{"compound": "ordered Sr₀.₈Ca₀.₂O", "space_group": "I4/m", "system": "neutral oxygen vacancy (V(O)), Wyckoff position 2b (0, 0, 0.5), in the O-rich limit", "method": "DFT-r2SCAN", "defect formation energy [eV]": 6.9}
{"compound": "K6 O7 Si2", "space_group": "P2₁/c", "system": "nitrogen on the oxygen site (N(O)), 2a position with (x, y, z) = (0, 0, 0)", "method": "r²SCAN with HSE06 band edges", "transition level above valence band (+1/0) [eV]": 0.91, "transition level below conduction band (+1/0) [eV]": 4.34, "transition level above valence band (0/-1) [eV]": 2.50, "transition level below conduction band (0/-1) [eV]": 2.75}
{"compound": "In1 Mg1 Zn1 Zr1 (010) surface", "space_group": "Pmmm", "system": "outermost layer MgIn, subsurface ZrZn and, on the other side, outermost layer ZrZn, subsurface MgIn", "method": "DFT-r2SCAN", "mean surface energy [J/m²]": 1.48, "mean tensile surface stress averaged over directions [N/m]": 1.6}
{"compound": "chalcostibite CuSbS₂", "space_group": "Pnma", "system": "nitrogen on the sulfur site (N(S)), Wyckoff position 4c at (0.12, 0.25, 0.32), growth conditions giving the defect its lowest formation energy", "method": "r²SCAN+rVV10 with HSE06 band edges", "remark": "further charges may be stable", "formation energy with Fermi level at valence band top (charge +1) [eV]": 3.06, "formation energy with Fermi level at valence band top (charge -1) [eV]": 2.97}
{"compound": "Co3 O8 Te1", "space_group": "R3̄m", "method": "r²SCAN+U+rVV10", "energy of formation [eV per atom]": -1.0}
{"compound": "Cu3 O8 V2 (001) surface", "space_group": "P2₁/c", "system": "outermost layer O (out of VO), subsurface O, V (out of VO) and Cu, from the bulk band edges", "method": "DFT-r2SCAN", "electron affinity [eV]": 6.8}
{"compound": "Cd1 Ge1 N2 (101) surface", "space_group": "I4̄2d", "system": "outermost layer a half layer of N, subsurface Cd", "method": "DFT-r2SCAN", "calculated gap at face [eV]": 0.95}
{"compound": "beta-RuP₄", "system": "oxygen on the phosphorus site (O(P)), on the 2i (0.27, 0.43, 0.45) site", "method": "r²SCAN with HSE06 band edges", "unpaired electrons (charge +1)": 0.00, "unpaired electrons (charge 0)": 1, "unpaired electrons (charge -1)": 0.00}
{"compound": "Ag1 Al1 Hg2 S4", "space_group": "I4̄2m", "system": "sulfur vacancy (V(S)), in the growth regime where the defect forms most readily", "method": "r²SCAN with HSE06 band edges", "remark": "further charges may be stable", "formation energy with Fermi level in mid gap [eV]": 1.27}
{"compound": "cubic GaAs", "system": "lithium at an interstitial site (Liᵢ), in the growth regime where the defect forms most readily", "method": "r²SCAN with HSE06 band edges", "formation energy with Fermi level in mid gap [eV]": 0.53}
{"compound": "famatinite-type Cu₃AsSe₄", "system": "isolated Mg impurity", "method": "DFT-r2SCAN", "remark": "it replaces As", "heat of solution at saturation [eV]": 0.43, "change of volume [Å³ per solute atom]": 0.3}
{"compound": "wurtz-kesterite Li₂ZnSnSe₄", "system": "aluminum on the tin site (Al(Sn))", "method": "r²SCAN with HSE06 band edges", "transition level above valence band (0/-1) [eV]": 0.60, "transition level below conduction band (0/-1) [eV]": 1.98}
{"compound": "monoclinic HfO₂", "system": "copper–nitrogen complex (Cuᵢ–N(O))", "method": "DFT-r2SCAN", "remark": "the host may rearrange around N_O–Cu_i(+6); N_O–Cu_i(+6) may not be converged", "binding energy (positive if they attract) (N_O(+4) + Cu_i(+2) → N_O–Cu_i(+6)) [eV]": -1.39}
{"compound": "Ba1 S4 Y2 (100) surface", "space_group": "Pnma", "system": "outermost layer Ba, subsurface S, from the bulk band edges", "method": "DFT-HSE06", "ionization potential [eV]": 4.9}
{"compound": "α-quartz SiO₂", "system": "oxygen vacancy (V(O))", "method": "PBE0", "remark": "at or just beyond a band edge in HSE06", "transition level above valence band (-1/-2) [eV]": 8.53, "transition level below conduction band (-1/-2) [eV]": 0.02}
{"compound": "MgZnSn2As4", "space_group": "I-4", "system": "(001) surface, ending in half a plane of As over ZnSn, from the bulk band edges", "method": "DFT-HSE06", "ionization potential [eV]": 5.4}
{"compound": "In1 Pd2 Tm2", "space_group": "P4/mbm", "system": "neutral thulium vacancy (V(Tm)), thulium chemical potential at its upper limit", "method": "DFT-r2SCAN", "unrelaxed formation energy [eV]": 3.53, "change of net moment without 4f moments [μB]": 0.0}
{"compound": "As1 Ca8 I4 P3", "space_group": "R3̄m", "system": "phosphorus vacancy (V(P))", "method": "DFT-HSE06", "remark": "further charges may be stable", "transition level above valence band (+2/+1) [eV]": 0.93, "transition level below conduction band (+2/+1) [eV]": 1.34}
{"compound": "B3 C1 Nb3", "space_group": "Cmcm", "method": "DFT-r2SCAN", "energy of formation [eV per atom]": -0.8}
{"compound": "rhombohedral Al₄C₃", "system": "carbon self-interstitial (Cᵢ)", "method": "r²SCAN with HSE06 band edges", "zero phonon line (electron capture at charge +1) [eV]": 1.24, "relaxation energy (electron capture at charge +1) [eV]": 0.48, "mean phonon energy (electron capture at charge +1) [meV]": 106, "lower bound on the Huang Rhys factor (electron capture at charge +1)": 4.5, "classical barrier to nonradiative capture (electron capture at charge +1) [eV]": 0.30, "emission peak if radiative (electron capture at charge +1) [eV]": 0.76}
{"compound": "Al1 As2 K3", "space_group": "P1̄", "system": "vanadium on the aluminum site, on the 2i (0.17, 0.11, 0.51) site", "method": "r²SCAN+rVV10 with HSE06 band edges", "zero phonon line (electron capture at charge +2) [eV]": 0.81, "relaxation energy (electron capture at charge +2) [eV]": 0.31, "mean phonon energy (electron capture at charge +2) [meV]": 24, "lower bound on the Huang Rhys factor (electron capture at charge +2)": 12.6, "classical barrier to nonradiative capture (electron capture at charge +2) [eV]": 0.21, "emission peak if radiative (electron capture at charge +2) [eV]": 0.50}
{"compound": "C1 Mn2 Si2 Y2 (100) surface", "space_group": "C2/m", "system": "outermost layer a half layer of Y, subsurface C and, on the other side, outermost layer a half layer of Y, subsurface Si", "method": "DFT-r2SCAN", "mean surface energy [J/m²]": 1.95, "mean tensile surface stress averaged over directions [N/m]": 0.6}
{"compound": "F2 I1 Na1 O2 (010) surface", "space_group": "Cmcm", "system": "outermost layer 2 O, subsurface IF₂", "method": "DFT-r2SCAN", "outer atoms move out from slab middle (O) [Å]": 0.01}
{"compound": "ordered CdTe₀.₇₅Se₀.₂₅", "space_group": "P4̄3m", "system": "cadmium vacancy (V(Cd))", "method": "r²SCAN+rVV10 with HSE06 band edges", "unpaired electrons (charge +2)": 0.00, "unpaired electrons (charge 0)": 0.00, "unpaired electrons (charge -1)": 1, "unpaired electrons (charge -2)": 0.00}